First-principles data

At the TASK on r2SCAN geometries level, ZnO (P63mc) with H on 2.08% of the O sites (8.8×10²⁰ cm⁻³) (periodic array of neutral dopants, at the undoped r2SCAN lattice, site symmetry 3m, no spin-orbit coupling) (remark: the same calculation in HSE06 missed its lab check; another form is close in energy, and other methods may prefer it) shows a ΔEBM (pristine host, rigid-band model, equal electron density) of 1.097 eV, an optical mass m_opt of the unperturbed host bands filled to the same electron concentration of 0.432 m_e and an unscreened intraband plasma energy ħω_p of the dopant-free host with the Fermi level rigidly shifted to the same electron density of 1.68 eV.
At the TASK on r2SCAN geometries level, GaAs (F-43m) with Zn on 1.56% of the Ga sites (3.4×10²⁰ cm⁻³) (periodic array of neutral dopants, at the undoped r2SCAN lattice, no spin-orbit coupling) (remark: the same calculation in HSE06 missed its lab check) shows a ΔEBM (pristine host, rigid-band model, equal hole density) of 0.284 eV, an optical effective mass m*_opt (undoped host, rigid bands, same hole concentration) of 0.385 m_e and an unscreened plasma frequency ħω_p (rigid-band model of the undoped host, same hole density) of 1.11 eV.